Computed values

Crystal  Case  Functional  Remark  Result
CH4 adsorbed on Sc/Si-terminated ScSi(010) (axes c < a < b)  -  optB88-vdW//rev-vdW-DF2  the same calculation in rev-vdW-DF2 missed its lab check  adsorption energy, with more negative values meaning stronger binding -0.29 eV
ZnO (zinc oxide)  defect pair of substitutional nitrogen on the oxygen site and a hydrogen interstitial, net magnetization 1 μB (q = +1), 0 μB (q = 0), metastable geometry for q = 0  r²SCAN  one charge would lose its carrier to a band; such barriers missed their lab check, and real ones can be far lower  classical hole trapping barrier from configuration-coordinate potential energy curves, defect charge 0 before capture 0.10 eV
product complex of the gas-phase abstraction Rh(MeCp)(chd) + F → Rh(cyclo[CH2CHCHCHCHCH])(MeCp) + HF  doublet; chd: 1,3-cyclohexadiene  ωB97X-D3(BJ)  -  entropy change from the isolated reactants at 298 K and 1 bar -103.8 J/(mol K); sum of Hirshfeld charges on the atoms of the first reactant 0.23 e; net unpaired spin population on the atoms from the first reactant 1.00
the aqueous oxidation of the Ge-Ge bond of Ge(GeH3)3-GeH3 (a cluster model of germanium) by peracetic acid with HF  3 further explicit waters, etchant at 1 mol/L, its parts already together, one-step oxidation  ωB97M-V/C-PCM//B3LYP-D4  this method missed its lab check; probably too high, as this functional overestimates saddles with a long O-O bond  transition-state Gibbs free energy relative to separated reactants, formation of 2 Ge-O bonds with Ge-Ge and O-O cleavage at 25 °C 162.5 kJ/mol
a single Y adatom on Zn(0001)  -  r2SCAN+rVV10  -  nearest Zn neighbor distance at the minimum-energy binding site 2.68 Å; h_ad at the global-minimum site (zero at the clean surface's outermost atom) 2.05 Å; Bader charge at the most stable site 1.32 e; adatom local spin magnetic moment, magnitude, by Hirshfeld analysis at the energetically most favourable site 0.00 μ_B
reaction CoCp(CO)2* → CoCp(CO)* + CO* on Co/Si-terminated CoSi2(110)  -  r2SCAN+rVV10//rev-vdW-DF2  the same calculation in rev-vdW-DF2 missed its lab check; it probably has a faster way to split  reaction barrier measured from the adsorbed reactant 0.50 eV; apparent activation energy relative to the gas-phase reactant -1.60 eV
Al(C2H5)3(ads) on (Al,Rh)-terminated RhAl(110) with Cl preadsorbed at 5.9 nm⁻²  surface cell area 1.01 nm²  rev-vdW-DF2  this method missed its lab check on clean surfaces; the layer rearranges into a higher form than its reference, and a lower one may exist; it may split as it lands  adsorption energy, with more negative values meaning stronger binding -1.06 eV
the reaction Ru(C6H6)(chd)* → Ru(chd)* + C6H6* on Ru(10-15) precovered with 5.9 NH per nm²  1.69 nm² cell, chd: 1,3-cyclohexadiene  harmonic transition-state theory on optB88-vdW//rev-vdW-DF2  the same calculation in rev-vdW-DF2 missed its lab check on clean surfaces' barriers; the layer rearranges into a higher form than its reference, and a lower one may exist; the search may have missed a lower arrangement of the layer; may be too fast, as any rise to the separated fragments isn't counted  200 °C forward rate constant, log10(k/s⁻¹) 7.6; 300 °C forward rate constant, log10(k/s⁻¹) 8.6; 400 °C forward rate constant, log10(k/s⁻¹) 9.3; base-10 logarithm of the reaction probability per incident gas molecule at 300 °C, if not blocked by the layer 0.0
bare β-Ga2O3(010)  C atom (in C6H16NSi; bonded to H, N and 2 C; C-N 1.51 Å, C-C 1.52 to 1.53 Å) of reacted SiH3(NiPr2) (split into C6H16NSi (on Ga and O) and H (on Ga)), coverage 0.73 per nm²  r2SCAN+rVV10  the surface is metastable, as it has a lower form; other products may be lower  interatomic distance between bonded C and H atoms 1.09 Å; z coordinate relative to the highest non-hydrogen atom of the slab without adsorbate 2.4 Å
amorphous SiO2 with 4.1 OH per nm²  band of the Si-O stretch of OH bonded to Si (the higher in wavenumber of 2 such; 2 modes per cell) at the reacting site after the step O-H* + Hf(NEtMe)4 → O-Hf(NEtMe)3* + HNEtMe, 1.5 nm² cell  rev-vdW-DF2  not checked against measurements; one small patch, and a learned potential made the glass; the product may have lower forms  infrared band strength per cell for out-of-plane polarisation 33 km/mol
amorphous In-Zn oxide (In:Zn = 1:1)  O atom (bonded to 2 In and 2 Zn; 3.39 Å from the defect) at an O vacancy holding one H (charge -1; as H on metal; the missing O was bonded to 1 In and 2 Zn; nearest metals Zn at 1.7 Å, In at 1.9 Å, Zn at 2.0 Å, Zn at 3.1 Å and Zn at 3.4 Å)  HSE06 on r2SCAN geometries  such values missed their lab check; a learned potential made the glass; it may ionize in a larger cell; metals trap two of the electrons, and in HSE06 such forms are almost never as stable as charge +1  nuclear quadrupole coupling constant C_Q of ¹⁷O -1.50 MHz
TS3 structure on the aqueous-phase pathway for Ti–O scission of Ti(OH)F2-OTi(OH)3 (a molecular model of TiO2) by the HF2⁻ anion  3 further explicit waters, etchant at 1 mol/L, a path on which the metal first binds the new group; at this point: 2 H transfers  B3LYP-D4/C-PCM  -  internuclear distance of the scissile Ti–O bond to the leaving group 1.737 Å; abs(ν_imag) 754 cm-1
4H-silicon carbide  defect pair of substitutional sulfur on the carbon site and an oxygen interstitial, minimum-energy configuration at every charge state  DD-r2SCAN  not checked against measurements  V_rel (q = 0) 17.9 Å3; rate of change of formation energy with (001) in-plane biaxial tensile strain at charge 0 -488 meV/%; rate of change of the formation energy with uniaxial-stress tensile strain along [100], q = 0, lowest value over orientations -209 meV/%; rate of change of the formation energy with uniaxial-stress tensile strain along [100], q = 0, highest value over orientations -166 meV/%
a free-standing (112) film of 7 cation layers cut from tetragonal (P42/nmc) Hf0.5Zr0.5O2  indexed on a 3.6 × 3.6 × 5.2 Å cell, Hf and Zr in alternate planes, bare  r2SCAN+rVV10  not checked against measurements; it may have no barrier to the lower form; only metastable  average bond length in cation layer 1 from the surface with the higher vacuum level 2.074 Å; average bond length in cation layer 2 from the surface with the higher vacuum level 2.094 Å; average bond length in cation layer 3 from the surface with the higher vacuum level 2.138 Å; average bond length in cation layer 4 from the surface with the higher vacuum level 2.130 Å; average bond length in cation layer 5 from the surface with the higher vacuum level 2.135 Å; average bond length in cation layer 6 from the surface with the higher vacuum level 2.092 Å
F-43m GaP host with magnesium incorporated at 1.56% of the gallium lattice positions (3.9×10²⁰ cm⁻³)  non-SOC calculation, ordered array of neutral impurities, host at its undoped r2SCAN lattice constants  LAK on r2SCAN geometries  not checked against measurements  free-hole count per dopant 1
rock-salt ZnO with 4.17% Ge substitution and 4.17% compensating cation vacancies (both per cation site)  σ = 0, single SQS configuration, Zn44Ge2O48  GGA-PBEsol  not checked against measurements  lattice parameter a 4.261 Å